Calculated properties

DFT (r2SCAN) gives the point defect H$_\text{i}$ (q = 0) in BaIrRhB$_{2}$ [I$\bar{4}$m2] (25 atoms per supercell) a max. displacement of host atoms of 0.185 Å.
r²SCAN+D3(BJ) gives a neutral Li interstitial in Zr2VS4Te2 [Cm] (27-atom cell) a max. displacement of host atoms of 0.101 Å.
DFT (r2SCAN) gives the point defect C$_\text{i}$ (q = 0) in Ba$_{8}$Bi$_{5}$Te [I$\bar{4}$] (28 atoms per supercell) a max. displacement of host atoms of 0.470 Å.
DFT (r2SCAN) gives the point defect H$_\text{i}$ (q = 0) in MnCr$_{2}$GeS$_{6}$ [R3] (30 atoms per supercell) a max. displacement of host atoms of 0.313 Å.